r2SCAN predicts that the (10-11) surface of Ga2S4Zn in P-3m1 has a surface energy of 0.19 J/m².

r2SCAN+U predicts that the (101) surface of CuF6KNi in P4/nmm has a surface energy of 0.52 J/m².

r2SCAN predicts that the (112) surface of Co2Ga4Rh in I4/mmm has a surface energy of 1.41 J/m².

r2SCAN gives the (100) surface of TiNi9Si2 in P4/mmm (no spin) a surface energy of 2.67 J/m².

r2SCAN+rVV10 gives the (010) surface of K2NiAs2 in Cmcm (no spin) a surface energy of 0.35 J/m².

r2SCAN gives the (310) surface of O12V5 in I-4 a surface energy of 0.43 J/m².

r2SCAN+rVV10 gives the (001) surface of S4SnTl4 in C2/m a surface energy of 0.23 J/m².

r2SCAN gives the (001) surface of Fe2ScSi2Sm in P4/nmm a surface energy of 0.67 J/m².

r2SCAN+rVV10 gives the (0001) surface of AsHgK in P6_3/mmc a surface energy of 0.48 J/m².

r2SCAN predicts that the (20-21) surface of AcCrGe3 in P6_3/mmc has a surface energy of 0.82 J/m².

r2SCAN gives the (102) surface of Zr3Ti2Fe2Pd4Sn5 in P42/nmc a surface energy of 1.73 J/m².

r2SCAN predicts that the (001) surface of GeHf4O16Zr3 in I-4m2 has a surface energy of 1.61 J/m².